Computed values

Compound	Symmetry	System	Method	HSE06 exfoliation energy E_exf with TS dispersion correction [meV/Å²]
orthorhombic BeTe2O3F4	Pmn21	scheme: MBD-FI, parts: layers	HSE06+TS (on r²SCAN+D3's structures)	59.7
SiB2CS2	R3m	scheme: MBD, parts: layers	HSE06+TS (on r²SCAN+rVV10's structures)	25.8